Computed values

With AM05, we obtain for BaBSe3 (space group P1) an electron effective mass m* of 0.97 m0.

With r2SCAN, we obtain for WC-type HfS (ε_biax = +2.4% in the (11-20) plane) a (11-20) out-of-plane strain of -1.708 %.